First-principles data

compound  space group  case  theory  computed widest gap in the density of states around EF [eV]  computed occupied-unoccupied gap [eV]  total magnetic moment per cell [μ_B]  maximum atom-resolved spin moment [μ_B]
MgV₂O₅  Cmcm, orthorhombic  substitutional W on the vanadium site, 1 in every 12 substituted  DD-r²SCANH  2.169  0.346  13  1.111